DFT results

formula; space group; case; expt.; method; remark; result
alpha-quartz silica; P3221; N replacing O, on 1 of 18 sublattice sites; undoped SiO2 (quartz, P3121): band gap = 9.0 eV (approximate); PBE+D3; -; "theoretical width of the largest electronic gap close to EF 4.096 eV; theoretical highest occupied to lowest unoccupied eigenvalue gap 0.866 eV"
α-aluminum hydride; -; (11-20) facet, 4.5 Å thick film; -; PBE0@PBE; -; valence band maximum below the vacuum level 7.46 eV
NaCl-type thorium monosulfide; -; (110) facet, 10.0 Å thick film; -; DFT (r2SCAN); -; "mean nearest-neighbour (NN) spacing 2.830 angstrom; separation of the film's two opposite outermost atomic planes 8.315 angstrom; minimum nearest-neighbour distance 2.779 angstrom"
trigonal Ga2AlPAs2; P3m1; (11-20) facet, 7.9 Å thick film; -; DFT (LDA); -; theoretical minimum direct band gap 1.411 eV
hexagonal germanium; P63/mmc; (0001) facet, 12.4 Å thick film; Ge (Fd-3m): surface energy = 1.06 J/m² ({111} implied); DFT-PBEsol; doubtful; γ_surf 0.50 J/m^2
TiFeSb; -; (110) film, about 8 Å thick, with Sc for the outermost Ti; -; DFT-PBEsol; -; magnetization M 0.11 Bohr magnetons per atom
Ge2Sb2Te5; Cm; (010) surface, 9.0 Å film; -; DFT-PBEsol; -; "mean nearest-neighbour (NN) spacing 2.794 angstrom; separation of the film's two opposite outermost atomic planes 6.574 angstrom; minimum nearest-neighbour distance 2.695 angstrom"
rhombohedral ordered InP0.5Sb0.5; R3m; (11-20) facet, 8.8 Å thick film; -; DFT-PBEsol; -; electron affinity χ 3.95 eV